Simulation summary

PBEsol ΔSCF on r2SCAN+rVV10 geometries predicts that a surface Ti atom (bonded to 7 Si, and to Cl of the adsorbate; 0.1 Å above the adsorbate-free surface's top heavy atom) beside reacted AlMeCl2 (inserted into a surface bond) on clean C54-TiSi2(001) slab (at a coverage of 0.64/nm²) (remark: its lab check passed, but had no case like this; the thin slab distorts; the surface is metastable, as it has a lower form; other products may be lower) has a Ti 2p3/2 core-level shift with respect to the substrate line of 0.62 eV.
r2SCAN ΔSCF on r2SCAN+rVV10 geometries gives a surface Ti atom (bonded to 5 O and H; 1.7 Å below the adsorbate-free surface's top heavy atom) beside intact adsorbed trisilylamine on hydroxyl-covered anatase TiO2(001) with a terminal OH density of 4.7 × 10¹⁴ cm⁻² (at a coverage of 0.78/nm²) (remark: its lab check passed, but had no case like this; the real surface's full reconstruction is left out; less sure for a transition metal in a compound) a Ti 2p3/2 core-level shift with respect to the substrate line of -0.06 eV, a Ti 2p3/2 CLS in the initial-state approximation, relative to the substrate peak of -0.16 eV and a final-state contribution to the Ti 2p3/2 core-level shift relative to the substrate peak of 0.10 eV.